Calculated properties

| Crystal | Space group | Functional | Remark | net magnetic moment μ [μB per atom] |
|---|---|---|---|---|
| Ti3Co5 | Im-3m | r2SCAN meta-GGA | - | 0.62 |
| Rh$_4$SrSi$_3$ | P2$_1$/m, No. 11 | r2SCAN meta-GGA | - | 0.00 |
| AlIn$_3$Cl$_6$ | Cmc2$_1$, No. 36 | r2SCAN+rVV10 | - | 0.00 |
| PdNi$_7$Ge$_8$ | P$\bar{1}$, No. 2 | r2SCAN meta-GGA | - | 0.00 |
| Y$_4$AsS$_3$ | Pm$\bar{3}$m, No. 221 | r2SCAN meta-GGA | - | 0.00 |
| FeMgSiO$_4$ olivine | - | r2SCAN+U | - | 0.00 |
| Sn4As3 | R-3m | GGA-PBEsol | - | 0.00 |
| Cu$_4$Nb$_5$Si$_4$ | I4/m, No. 87 | r2SCAN meta-GGA | - | 0.00 |
| Cd$_2$Li$_2$O$_3$ | R$\bar{3}$m, No. 166 | r2SCAN meta-GGA | - | 0.00 |
| Zn$_3$K$_2$SiAs$_4$ | C222, No. 21 | r2SCAN meta-GGA | - | 0.00 |
| AlZnAsS | Pmm2, No. 25 | r2SCAN meta-GGA | - | 0.00 |
| Cu$_3$BaO$_4$ | Cmmm, No. 65 | r2SCAN+U | - | 0.00 |
| AuIr$_3$ | R$\bar{3}$m, No. 166 | r2SCAN meta-GGA | - | 0.00 |
| W$_2$BaO$_6$ | Pmma, No. 51 | HSE06 hybrid DFT | the magnetic order is undecided | 0.00 |
| zinc-blende CdS | F-43m | r2SCAN meta-GGA | - | 0.00 |
| Ni$_4$P$_3$O$_{12}$ | P2$_1$/c, No. 14 | r2SCAN+U | the magnetic order is undecided | 0.16 |
| GaCuY$_2$Ge$_2$ | Imm2, No. 44 | r2SCAN meta-GGA | - | 0.00 |
| CaCu4Ga | P-6m2 | r2SCAN meta-GGA | - | 0.00 |
| Ca$_3$Na$_5$Sb$_2$O$_{10}$ | P1, No. 1 | r2SCAN+U | - | 0.00 |
| CsAu2Sn2 | I4/mmm | r2SCAN meta-GGA | - | 0.00 |
| ZrSnO3 | R-3 | r2SCAN+U+rVV10 | - | 0.00 |
| AlGaCu$_2$Te$_2$S$_2$ | C2, No. 5 | r2SCAN meta-GGA | - | 0.00 |
| CeNiTl | P-62m | r2SCAN meta-GGA | the magnetic order is undecided | 0.00 |
| La2AlTe | C2/m | r2SCAN meta-GGA | - | 0.10 |